DFT results

Q: What does GW (G₀W₀@PBE) give for SrO in P6₃/mmc, No. 194?
A: The calculated band gap is 4.53 eV.
In experiments on SrO (Fm-3m), the band gap is 5.7 eV.

Task: estimate the PET-OMAD-S+D3(BJ) (machine-learned potential) result for SnHfS₂Se₂ in Pm, No. 6 (+2.4% equibiaxial strain in (100)).
Answer: volume 22.7 Å³ per atom

Q: What does HSE06@PBE give for Zn₂SSe in P3m1, No. 156 (+3% biaxial strain in (0001), no Poisson relaxation)?
A: The calculated band gap is 2.36 eV.

Task: estimate the LAK result for NbRuO₄ in Cmmm, No. 65.
Answer: density of states within about 0.2 eV of the Fermi level 0.538 states/eV per atom